Computed values

| compound | symmetry | system | theory | ionisation energy [eV] |
|---|---|---|---|---|
| ordered Sc0.5In0.5N | P4/mmm | (110) surface plane, 4.6 Å thick | PBE | 3.76 |
| Sn3S2O4 | - | free-standing 2D crystal | HSE03 | 8.15 |